formula  case  theory  remark  result
CCHCHCHC on O/Ru(0001) at an O precoverage of 9.8 atoms/nm²  1.02 nm² surface supercell  optB88-vdW//rev-vdW-DF2  the same calculation in rev-vdW-DF2 missed its lab check on clean surfaces  formation energy with CH₄(g) and H₂(g) as reference states 5.54 eV; change in adsorption energy relative to the clean surface (positive = weaker binding) 1.59 eV
CH₂OH on the mixed silicon/titanium-terminated Ti₅Si₃ (0001) surface  -  rev-vdW-DF2  this method missed its lab check; the program warned about an electronic state  energy of formation from CH₄(g), H₂O(g) and H₂(g) -0.32 eV